{"formula": "amorphous InGaZnO4 with a low mass density of 5.53 g cm⁻³", "case": "O atom (neighbours Ga at 1.83 Å (which has 5 O), Zn at 1.96 Å (4 O), Zn at 2.03 Å (4 O), Zn at 2.23 Å (4 O)), pristine, quenched model 5, 1 eV broadening, energies calibrated against the measured ZnO peak", "xc": "r²SCAN with half a core hole", "remark": "not checked against measurements; a learned potential made the glass", "O K-edge XANES peak cross-section (only peak) [Mb]": 1.55}
{"formula": "amorphous In-Ga oxide (In:Ga = 2:1)", "case": "O atom (neighbours Ga at 1.88 Å (which has 5 O), Ga at 1.98 Å (6 O), In at 2.18 Å (5 O), In at 2.50 Å (4 O); 2.75 Å from the defect) at an O vacancy (charge 0; the missing O was bonded to 4 In; nearest metals In at 1.6 Å, In at 2.2 Å, In at 2.2 Å, In at 2.6 Å and In at 3.6 Å), 1 eV broadening, energy scale calibrated to ZnO's measured peak", "xc": "LAK with a full core hole on r²SCAN geometries", "remark": "not checked against measurements; a learned potential made the glass", "O K-edge XANES peak height (absolute cross section, peak 1 of 3) [Mb]": 0.93, "σ_peak (O K-edge, 2nd of 3 peaks) [Mb]": 0.54, "O K-edge XAS peak height (absolute cross section, 3rd of 3 peaks) [Mb]": 0.76}
{"formula": "amorphous mixed oxide of indium, gallium and zinc in the atomic proportions 1:4:1", "case": "O atom (neighbours Ga at 1.87 Å (which has 4 O), Ga at 1.89 Å (5 O), Ga at 2.14 Å (6 O)), pristine, quenched model 6, 1 eV broadening, energies calibrated against the measured ZnO peak", "xc": "r²SCAN with half a core hole", "remark": "not checked against measurements; a learned potential made the glass", "O K-edge XANES peak height (absolute cross section, peak 1 of 4) [Mb]": 1.13, "σ_peak (O K-edge, 2nd of 4 peaks) [Mb]": 0.80, "O K-edge XAS peak height (absolute cross section, 3rd of 4 peaks) [Mb]": 0.86, "O K-edge absorption cross section at the 4th of 4 peaks [Mb]": 0.46}
{"formula": "amorphous InZnO_x (In/Zn = 1/1)", "case": "O atom (neighbours Zn at 1.95 Å (which has 4 O), In at 2.10 Å (6 O), In at 2.12 Å (6 O), Zn at 2.34 Å (5 O)), pristine, quenched model 5, 1 eV broadening, energies calibrated against the measured ZnO peak", "xc": "LAK with a full core hole on r²SCAN geometries", "remark": "not checked against measurements; a learned potential made the glass", "O K-edge XANES peak height (absolute cross section, peak 1 of 3) [Mb]": 1.05, "σ_peak (O K-edge, 2nd of 3 peaks) [Mb]": 0.75, "O K-edge XAS peak height (absolute cross section, 3rd of 3 peaks) [Mb]": 0.66}